Calculated properties

mBJ predicts that LiScO₂ in R3̄m has a CBM effective mass of 1.74 m₀.
r2SCAN meta-GGA predicts that Cd2Mg6S5Te3 in P3m1 (+1% biaxial strain in the (0001) plane) has a CBM effective mass of 0.29 m₀.
mBJ gives Cu2NbVO6 in R3 (-3% uniaxial strain along [0001]) (remark: doubtful) a CBM effective mass of 2.49 m₀.
r2SCAN meta-GGA predicts that Pb₂SnTiO₆ in Fm3̄m has a CBM effective mass of 0.30 m₀.
rVV10 gives fcc Ar (at 3 GPa) a CBM effective mass of 0.47 m₀. In experiments on Ar (solid, Fm-3m) at ambient pressure, the electron mass is 0.5 m_e (from Wannier series of Xe impurity, impurity exciton spectra).
HSE06 hybrid DFT gives ScBiO4 in Cmmm a CBM effective mass of 0.28 m₀.
DFT (PBEsol) gives ordered GeSe₀.₂₅Te₀.₇₅ in Cm a CBM effective mass of 0.18 m₀.
HSE06+D3 gives C₂₈H₁₀F₈Se₄ in P2₁/c (on the lattice of C28H10F8S4) (remark: doubtful) a CBM effective mass of 3.11 m₀.